Calculated properties

| formula | case | functional | remark | result |
|---|---|---|---|---|
| clean tungsten (110) surface | reaction Hf(NMe2)4 → Hf(NMe2)3* + NMe2* (Hf(NMe2)4 = tetrakis(dimethylamido)hafnium) at a full inhibitor layer of thiophene (bound by thiophene → C4H4S*; 2.7 per nm²), surface cell area 1.48 nm² | r2SCAN+rVV10 | - | Bader net atomic charge of the reacting W at the saddle point 0.85 e; Bader net atomic charge of the reacting Hf at the saddle point 2.37 e; Bader net atomic charge of the reacting N at the saddle point -1.18 e |
| adsorbate-free Ir(111) | reaction WF5* → WF4* + F* (further dissociation; following WF6 → WF5* + F*; the grafted W is bonded to three Ir of the surface), 1.02 nm² supercell | r2SCAN+rVV10 | - | Bader net atomic charge on the reacting W atom, transition state 2.78 e; Bader net atomic charge on the reacting F atom, transition state -0.61 e |
| adsorbate-free Rh(111) | reaction WCl5 → WCl4* + Cl* (dissociative adsorption), 0.99 nm² supercell | r2SCAN+rVV10 | r2SCAN+rVV10's magnetism here may be an artefact | Bader net atomic charge on the reacting W atom, transition state 1.77 e; Bader net atomic charge on the reacting Cl atom, transition state -0.44 e |
| hydroxyl-terminated α-Al2O3(0001), 15.3 bridging OH per nm² | reaction O-H* + WCl5 → O-WCl4* + HCl (first ligand exchange), 1.37 nm² supercell | r2SCAN+rVV10 | the saddle covers only part of the step | Bader net atomic charge on the reacting W atom, transition state 2.44 e; Bader net atomic charge on the reacting Cl atom, transition state -0.60 e |
| bare (001) surface of monoclinic WO3 | etch step COF2(g) → COF (on 1 O) + F (on 1 W) (COF2 breaking its C-F bond), 1.08 nm² supercell | r2SCAN+rVV10 | - | QTAIM charge of the reacting W atom in the transition state 3.17 e; QTAIM charge of the reacting O atom in the transition state -1.09 e; QTAIM charge of the reacting C atom in the transition state 2.28 e; QTAIM charge of the reacting F atom in the transition state -0.62 e |
| bare tetragonal W2N(001), of the β-Mo2N type | reaction RuO4 → RuO3* + O*, 1.46 nm² cell | r2SCAN+rVV10 | other bonds change too; the saddle may be that of another motion; the slab has a lower form | Bader net atomic charge of the reacting W at the saddle point 1.57 e; Bader net atomic charge of the reacting Ru at the saddle point 0.79 e; Bader net atomic charge of the reacting O at the saddle point -1.03 e |
| α-cristobalite SiO2(101) with 4.9 single silanols per nm² | reaction O-WF5* + H2O → O-WF4(OH)* + HF (co-reactant's ligand exchange; following O-H* + WF6 → O-WF5* + HF; the grafted W is bonded to one O of the surface), 1.63 nm² cell | r2SCAN+rVV10 | - | Bader net atomic charge on the reacting W atom, transition state 3.41 e; Bader net atomic charge on the reacting F atom, transition state -0.73 e |